DFT results

Calculations on the elementary step (CH3)2NNH2* → N(CH3)2* + NH2* over Ru(0001) at a (Cp) precoverage of 1.9 per nm² (A = 1.59 nm²) with RPBE//rev-vdW-DF2 (remark: the reactant is unbound in this method, so this means little) yield an activation barrier from the adsorbed reactant of 0.42 eV.

Calculations on the Si2Cl6* → 2 SiCl3* step on the Si-terminated NiSi2(111) surface at a precoverage of 5.2 CH2CHCH2 per nm² (A = 1.15 nm²) with rev-vdW-DF2 (remark: this method missed its lab check on clean surfaces' barriers; the surface itself rearranges; the layer has a lower arrangement that the search missed; the barrier may be too high, as the path starts above the reactants' lowest state; the layer rearranges into a higher form than its reference, and a lower one may exist; the search may have missed a lower arrangement of the layer; the barrier may be too low, as DFT didn't follow the whole path) yield an activation barrier from the adsorbed reactant of 6.43 eV.